Computed values

Pb5C4Ge (space group Cm, no. 8) by r²SCAN => first-shell ⟨d⟩ at the Pb site 2.330 Å
Pb2Si3C3 (space group Pm, no. 6) by r²SCAN => first-shell ⟨d⟩ at the Pb site 2.543 Å